| Compound | System | Theory | Remark | Gibbs energy of the fourth transition state relative to the separated reactants (H transfer, 25 °C) [kJ/mol] |
|---|---|---|---|---|
| Si nitride Si-N scission by HF (Si(NH2)2F-NHSiH3 cluster, aqueous phase) | 4 further explicit waters, etchant at 1 mol/L, associative path | ωB97M-V/SMD//B3LYP-D4 | this method missed its lab check; in ωB97M-V/SMD it lies below a neighboring minimum, so is no barrier from that side | -42.8 |